non-crystalline InGaZnO4, Ga atom (bonded to 4 O; to 5 O without the defect; 2.84 Å from the defect) at interstitial H (charge +1; as a hydroxyl; nearest metals Zn at 2.2 Å, Zn at 2.4 Å, In at 2.5 Å, Ga at 2.7 Å and Ga at 2.8 Å) by r²SCAN (remark: not checked against measurements; a learned potential made the glass; without the cell's charged background, about 0.2 eV higher per unit of positive charge; with the core hole its sign may differ) -> initial-state ΔBE(Ga 1s) vs. the Ga mean in the defect-free film 0.03 eV, initial-state Ga 1s core-level binding energy shift relative to the same atom in the defect-free structure -0.08 eV